{"compound": "monoclinic TaVSe5", "space_group": "Pm, No. 6", "system": "P = 1.5 GPa", "method": "PBE+D3(BJ)", "first-shell Ta bond distance (max.) [Å]": 2.620, "relative volume change [%]": -6.202}
{"compound": "orthorhombic TaZn2", "space_group": "Cmmm, No. 65", "method": "DFT (PBEsol)", "first-shell Ta bond distance (max.) [Å]": 2.831}
{"compound": "monoclinic ZrTa7C8", "space_group": "P2/m, No. 10", "system": "P = 5 GPa", "method": "DFT (r2SCAN)", "first-shell Ta bond distance (max.) [Å]": 2.242, "relative volume change [%]": -1.484}
{"compound": "monoclinic TaPt2Te6", "space_group": "C2/m, No. 12", "system": "P = 1.5 GPa", "method": "r2SCAN+D3(BJ)", "first-shell Ta bond distance (max.) [Å]": 2.797, "relative volume change [%]": -3.775}
{"compound": "monoclinic Ta3Ti2C5", "space_group": "C2/m, No. 12", "system": "uniaxial [010] strain of -1.5%", "method": "DFT (r2SCAN)", "first-shell Ta bond distance (max.) [Å]": 2.246, "mean lateral strain ε_lat [%]": 0.242}
{"compound": "orthorhombic TaWN2", "space_group": "Pmm2, No. 25", "system": "ε_biax = +2% in the (010) plane", "method": "DFT (PBE)", "first-shell Ta bond distance (max.) [Å]": 2.261, "strain along the (010) plane normal [%]": -1.150}
{"compound": "monoclinic LaScTa2O8", "space_group": "Cm, No. 8", "system": "ε_biax = +0.75% in the (001) plane", "method": "DFT (PBEsol)", "first-shell Ta bond distance (max.) [Å]": 2.156, "strain along the (001) plane normal [%]": -0.427}
{"compound": "orthorhombic WTa3O8", "space_group": "Cmmm, No. 65", "method": "DFT (PBE)", "first-shell Ta bond distance (max.) [Å]": 2.092}
{"compound": "orthorhombic TaSiCSn", "space_group": "Pmm2, No. 25", "system": "P = 5 GPa", "method": "DFT (r2SCAN)", "first-shell Ta bond distance (max.) [Å]": 3.043, "relative volume change [%]": -3.628}
{"compound": "orthorhombic TaVCN", "space_group": "Pmm2, No. 25", "system": "uniaxial [100] strain of +1.5%", "method": "DFT (r2SCAN)", "first-shell Ta bond distance (max.) [Å]": 2.252, "mean lateral strain ε_lat [%]": -0.238}
{"compound": "monoclinic TaTiS2Se2", "space_group": "C2/m, No. 12", "system": "ε_biax = +0.75% in the (100) plane", "method": "PBE+D3(BJ)", "first-shell Ta bond distance (max.) [Å]": 2.577, "strain along the (100) plane normal [%]": -0.301}
{"compound": "TaWMo2Se8", "space_group": "Cm", "system": "+1.5% uniaxial strain along [010]", "method": "PBE+D3(BJ)", "first-shell Ta bond distance (max.) [Å]": 2.571, "mean lateral strain ε_lat [%]": -0.274}